DFT results

With r²SCAN, we obtain for Ag1 Cu5 O2 (space group Cm, #8) (remark: doubtful: the cell and its end members may not have kept one structure) an enthalpy of mixing ΔH_mix from the P3̄1m end members Ag₃O and Cu₃O of 18.40 meV/atom.